Compound, Symmetry, System, Method, Remark, Result
an isolated pair of neutral Zn and Xe atoms, -, "lowest electronic state found, head-on collision, by centre-of-mass energy", scalar-relativistic ωB97M-V, not checked against measurements, r_min at 1000 eV 0.649 angstrom; r_min at 3000 eV 0.4618 angstrom
tetragonal (P42/nmc) HfO2:Ga with Ga at a cation-site fraction of 18.8% and compensating V_O at an O-site fraction of 4.69%, -, "zero external stress, random alloy modelled by one Hf26Ga6O61 SQS", DFT (LDA), "not checked against measurements; the tetragonal cell is distorted, and is tetragonal only on average", pseudocubic short-axis length 4.990 angstrom; intermediate edge length of the pseudocubic cell 5.015 angstrom; longest pseudocubic lattice parameter 5.087 angstrom
CaSi2 (calcium disilicide), R-3m, "Ca on the Si site (Ca_Si), Si 6c site with nearest-neighbor Si at 2.43 Å", r2SCAN + defect scattering theory, not checked against measurements; may not be converged with the cell's size, "orientationally averaged specific residual resistivity (dilute limit) 54.3 μΩ cm per at.%; residual resistivity increase per at.% of defects along [100], dilute limit 21.0 μΩ cm per at.%; dilute-limit defect resistivity per at.% for current along c 121 μΩ cm per at.%"
α-Al2O3, R-3c, "N on O's site next to N on O's site, charge -1, spin 1/2, about C1 symmetry, nucleus: Al with 5 O at 1.87 to 2.01 Å and 1 N at 1.98 Å, 1.98 Å from the atom with the most spin", DD-PBE0 on HSE06 geometries, the isotropic part lacks core polarization, isotropic hyperfine parameter a for ²⁷Al 3.06 MHz; axial part b of the aluminum-27 hyperfine interaction (A∥ = A_iso + 2b) 2.64 MHz
amorphous InGaZnO4 of low density (5.24 g/cm³), -, "O atom (bonded to 2 In and 1 Zn; 3.15 Å from the defect) at interstitial H (charge -1; as H on metal; nearest metals In at 1.9 Å, In at 2.1 Å, Ga at 3.1 Å, Zn at 3.3 Å and Zn at 3.5 Å)", DFT-r2SCAN, such values missed their lab check; a learned potential made the glass; usually not the lowest form at this charge, oxygen-17 quadrupolar coupling C_Q 5.93 MHz; quadrupolar asymmetry 0.61
HCN adsorbed on the (111) facet of CoSi2 with Si as the terminating layer, -, -, optB88-vdW//rev-vdW-DF2, the same calculation in rev-vdW-DF2 missed its lab check on binding energies, adsorption free energy in the harmonic approximation at 200 °C and 10 Pa -0.01 eV; adsorption free energy in the harmonic approximation at 300 °C and 10 Pa 0.25 eV; adsorption free energy in the harmonic approximation at 400 °C and 10 Pa 0.51 eV
otherwise H-passivated (110) surface of Ge, -, "band of the bend of GeH bonded to three Ge (2 modes per cell) at the reacting site after the step SiH3* → SiH* + H2(g) (at two bonded surface atoms (Ge-SiH3 and Ge-H)), 1.4 nm² surface cell", r2SCAN+rVV10, "not checked against measurements; this method's intensities are noisy on Si and Ge, and weak ones by twofold or more; the product may have lower forms", surface-normal component of the infrared intensity per cell 0.9 km/mol
CH2C(C)CH(ads) → CH2CC(ads) + CH(ads) on Ru(10-11), -, -, harmonic transition-state theory on r2SCAN+rVV10//rev-vdW-DF2, the same calculation in rev-vdW-DF2 missed its lab check on barriers, "log10 of the forward rate coefficient in s⁻¹ at 200 °C 6.5; log10 of the forward rate coefficient in s⁻¹ at 300 °C 7.7; log10 of the forward rate coefficient in s⁻¹ at 400 °C 8.6; common logarithm of the rate constant of the back reaction in s⁻¹ per site, at 300 °C and unit coverages -1.3"
α-quartz SiO2(0001) with 9.7 geminal silanols per nm², -, "band of the Si-O stretch of OH bonded to Si (the higher in wavenumber of 2 such; one mode per cell), 1.4 nm² surface cell", DFT-PBEsol, not checked against measurements, surface-normal component of the infrared intensity per cell 180 km/mol
elementary step *Al(N(CH3)2)2 → *Al(N(CH3)2) + *N(CH3)2 over the Al–Ir-terminated IrAl (110) facet, -, -, harmonic transition-state theory on r2SCAN+rVV10//rev-vdW-DF2, the same calculation in rev-vdW-DF2 missed its lab check on barriers, "log10 of the forward rate coefficient in s⁻¹ at 200 °C 4.5; log10 of the forward rate coefficient in s⁻¹ at 300 °C 6.2; log10 of the forward rate coefficient in s⁻¹ at 400 °C 7.3; common logarithm of the rate constant of the back reaction in s⁻¹ per site, at 300 °C and unit coverages 8.4"
the gas-phase reaction IrCp(CO)(NMe3) → IrCp(CO) + NMe3, -, -, a collision-limit estimate on CCSD(T)//PBE0-D3(BJ), not checked against measurements; a ground state's spin is unsure, upper limit of log10 k∞ (k∞ in s⁻¹) at 200 °C -0.3; upper limit of log10 k∞ (k∞ in s⁻¹) at 300 °C 3.2; upper limit of log10 k∞ (k∞ in s⁻¹) at 400 °C 5.6
clean stepped Si(001)-2×1 with rebonded SB steps, -, "reaction Si2H6(g) → Si2H5* + H* (dissociative adsorption) at two neighbouring rebonded atoms at a step's foot (bare Si and bare Si), 4.73 nm² supercell", rev-vdW-DF2//r2SCAN+rVV10, "r2SCAN+rVV10 missed its lab check on barriers; the steps were kept buckled, though a level form with spins is lower in some methods", E_TS relative to separated reactants -0.46 eV